tetragonal CoNiCu [I4mm] was studied in SevenNet-0 (machine-learned potential), where its min. optical phonon freq. at Γ (imag. as negative) equals 138.8 1/cm. Within PBEsol, Na4ZnP2 [R-3m] is found to have a formation energy of -0.36 eV/atom. Within PBEsol, tetragonal KNaHgTe2 [I-4m2] is found to have a min. optical phonon freq. at Γ (imag. as negative) of 54.94 1/cm. Within BLYP, monoclinic InAl2NSb2 [Cm] is found to have a DOS within ~0.2 eV of EF of 0.254 states/eV per atom. orthorhombic ScHf4Ti [Amm2] was studied in WC, where its DOS within ~0.2 eV of EF equals 0.771 states/eV per atom. Within Hartree-Fock+SOC, SrPb3S4 [R-3m] (-0.5% uniaxial strain along [1-100]) is found to have a volume per atom of 29.5 Å^3/atom. tetragonal TiVSi [P4/nmm] (-2% uniaxial strain along [100]) was studied in HSE06, where its volume per atom equals 14.2 Å^3/atom. Ag2ZnSiS4 [Pmn21] was studied in PBEsol, where its low-frequency dielectric constant equals 9.2.